Computed values

At the LAK with a full core hole on r2SCAN geometries level, an O atom (neighbours Ga at 1.82 Å (which has 4 O), Ga at 1.86 Å (4 O), Zn at 1.98 Å (5 O); 3.28 Å from the defect) at an O vacancy (charge 0; the missing O was bonded to 2 In and 2 Zn; nearest metals In at 1.4 Å, Zn at 2.0 Å, Zn at 2.0 Å, Zn at 3.3 Å and Ga at 3.3 Å) in amorphous phase of InGaZnO$_4$ (270 K/ps quench) (spectrum broadened by 1 eV, photon energies calibrated using the experimental ZnO peak) (remark: such values missed their lab check; a learned potential made the glass; the structure isn't a minimum in HSE06; includes a lasting rearrangement of the glass) shows a photon energy at which the O K-edge absorption cross section first reaches 0.25 Mb of 532.56 eV, a centroid energy of the O K-edge absorption spectrum between 528 and 548 eV of 538.81 eV, an E$_{peak}$ (O K-edge XAS, peak 1 of 2) of 535.1 eV and a position of the 2nd of 2 oxygen K-edge absorption peaks of 537.5 eV.